Computed values

Q: What does r²SCAN+rVV10 give for the reaction N-H* + Si2H6 → N-SiH2(SiH3)* + H2 (first ligand exchange) on β-Si3N4(0001) with 6.0 NH2 and 6.0 NH per nm² (1.50 nm² cell)?
A: The Hirshfeld partial charge of the reacting Si at the TS is 0.23 e, the energy of the slab's highest occupied state with respect to vacuum after reaction and desorption of any gaseous byproduct is -4.63 eV, the energy of the slab's lowest unoccupied state relative to the vacuum level after reaction and removal of any gas-phase product is -0.73 eV and the change in outward dipole moment per cell from the pre-reaction to the post-reaction surface (any gaseous product removed) is -0.31 e Å.